The (11-20) facet of rhombohedral Cd3HgS2Se2 (space group R3m) (film thickness 6.3 Å) was studied in GGA-PBEsol, where its E_vac − E_CBM equals 4.31 eV. The (11-20) facet of trigonal SrFeO6I (space group P312) (film thickness 10.4 Å) was studied in HISS (remark: not the ground state), where its E_vac − E_CBM equals 5.07 eV. Within GGA-PBEsol, the (110) facet of orthorhombic YAlO3 (yttrium orthoaluminate) (space group Pmc21) (film thickness 11.8 Å) is found to have an E_vac − E_CBM of 2.34 eV. The (010) facet of monoclinic ZnSnPSb (space group Cc) (film thickness 8.4 Å) was studied in HISS, where its E_vac − E_CBM equals 4.27 eV. The (100) facet of tetragonal In4AlP4As (space group I-4m2) (film thickness 6.2 Å) was studied in optPBE-vdW, where its E_vac − E_CBM equals 4.83 eV. The (11-20) surface of Li6AsSb (space group P-6m2) (11.2 Å film) was studied in r²SCAN, where its E_vac − E_CBM equals 3.19 eV. Within HSE06, the (010) facet of monoclinic SnTiO3 (space group P21/m) (film thickness 7.5 Å) is found to have an E_vac − E_CBM of 2.74 eV. The (100) facet of monoclinic K2CdSnS4 (space group C2) (film thickness 10.6 Å) was studied in r²SCAN, where its E_vac − E_CBM equals 3.67 eV. Within HSE06, a slab cut parallel to the (001) plane of CsLiPbSe2 (roughly 10 angstroms thick, using the ordered phase's crystallographic axes, outermost cesium atoms replaced by potassium) is found to have an E_vac − E_CBM of 2.37 eV. The (001) surface of Li3Ba2TaN4 (space group C2/c) (14.4 Å film) was studied in BEEF-vdW, where its E_vac − E_CBM equals 2.00 eV. The (11-20) surface of KCuTe (space group P-6m2) (19.7 Å film) was studied in r²SCAN, where its E_vac − E_CBM equals 2.40 eV. The (100) surface of CdZn4S2Se3 (space group Imm2) (7.9 Å film) was studied in GGA-PBEsol, where its E_vac − E_CBM equals 3.93 eV. Within r2SCAN+D3(BJ), a 2D slab of triclinic Bi3Sb3S4Te5 (space group P1) (2-layer stack) (remark: doubtful) is found to have an E_vac − E_CBM of 4.23 eV. The (010) facet of orthorhombic ordered AgCl0.5Br0.5 (space group Fmm2) (film thickness 5.9 Å) was studied in PBEsol+D3(BJ), where its E_vac − E_CBM equals 4.08 eV. The (11-20) facet of rhombohedral InBiTe2 (space group R3m) (film thickness 6.6 Å) was studied in HISS, where its E_vac − E_CBM equals 3.96 eV. Within GGA-PBEsol, the (010) facet of orthorhombic Fr4RbBr5 (space group Immm) (film thickness 10.9 Å) is found to have an E_vac − E_CBM of 1.71 eV.